First-principles data

Formula	Space group	Method	Result
AuPtPdSc	I$\bar{4}$m2, No. 119	r²SCAN	nearest neighbours (Pd–Au) 2.84 Å; nearest neighbours (Sc–Pd) 2.84 Å; nearest neighbours (Sc–Pt) 2.84 Å
Cu3P4S3I3	Pnma	r²SCAN+rVV10	mean electron effective mass 2.50 m_e